Computed values

LiAgZnGeO4 (Pc) by an optimally tuned hybrid with spin-orbit coupling -> calculated band gap 4.3 eV
Pd$_{2}$Sr$_{13}$ (P$\bar{1}$, no. 2) by r²SCAN+rVV10 -> net moment 0.1 μB per atom
LiMg$_{5}$Nb$_{5}$O$_{21}$S (P1, no. 1) by r²SCANh -> energy of formation -2.7 eV per atom
Nb$_{2}$ZrC$_{2}$ (C2/m, no. 12) by DFT (r2SCAN) -> bulk modulus 200 GPa
half-Heusler SnPtZr by DFT (r2SCAN) -> volume 22 Å³ per atom
Ba$_{5}$Sb$_{2}$O$_{2}$ (P4/mmm, no. 123) by r²SCAN+rVV10 -> volume 33 Å³ per atom
CuTa$_{7}$C$_{8}$ (Fm$\bar{3}$m, no. 225) by DFT (r2SCAN) -> density 13.37 g/cm³, cohesive energy 7.93 eV/atom, states at Fermi level 0.407 per eV per atom
Ti$_{2}$InOTe$_{2}$ (P4/mmm, no. 123) by DFT (r2SCAN) -> net moment 0.0 μB per atom
lead metatantalate (PbTa$_{2}$O$_{6}$) (P$\bar{3}$1m, no. 162) by DFT (r2SCAN) -> bulk modulus 107 GPa
MoWMg$_{2}$N$_{4}$ (Pmmn, no. 59) by DFT (r2SCAN) -> bulk modulus 271 GPa
Ba2Pt2Al (Immm) by DFT (r2SCAN) -> bulk modulus 46 GPa
WLa$_{2}$O$_{6}$ (P2$_{1}$2$_{1}$2$_{1}$, no. 19), (210) facet, against: InP by band alignment (HSE06, as a correction to r²SCAN) -> barrier for electrons from InP by HSE06 1.86 eV, barrier for holes from InP by HSE06 1.55 eV, limiting barrier from InP by HSE06 at the most stable face 1.55 eV